AgNiGaF6 (P-31c) by HSE → theoretical least direct gap 4.32 eV
Na3MnIn3S8 (R-3m) by HSE → theoretical least direct gap 1.48 eV
trigonal Ag2Cl8Cs3Sc (P-3m1, no. 164) by HSE → theoretical least direct gap 4.64 eV, theoretical band gap with spin-orbit coupling 4.59 eV
AuI (P42/ncm) by GW (G0W0@r2SCAN) → theoretical least direct gap 2.78 eV, quasiparticle weight at valence top 0.77, quasiparticle weight at conduction bottom 0.79, theoretical band gap with spin-orbit coupling 2.33 eV, theoretical least direct gap with spin-orbit coupling 2.60 eV